DFT results

| crystal | symmetry | system | method | remark | result |
|---|---|---|---|---|---|
| AlIn$_2$GaAs$_2$P$_2$ | Pmm2 | - | r²SCAN | doubtful: it includes the strain energy of another functional's geometry | ΔE$_f$ -0.5 eV atom⁻¹ |
| HfSnSi$_2$O$_8$ | I$\bar{4}$m2 | +2% biaxial strain in the (110) plane | PBE | - | average volume per atom 11 Å³ per atom |
| Zn$_2$NCl | P3m1 | +2% biaxial strain in the (0001) plane, other dimensions held | PET-MAD-S 1.6+D3(BJ) (machine-learned potential) | - | elastic strain energy 8.662 meV atom⁻¹; half-trace of the in-plane stress tensor (compression negative) 4.094 GPa |
| Y2GaAlN4 | P3m1 | - | HSEsol | - | theoretical lowest direct bandgap 2.486 eV |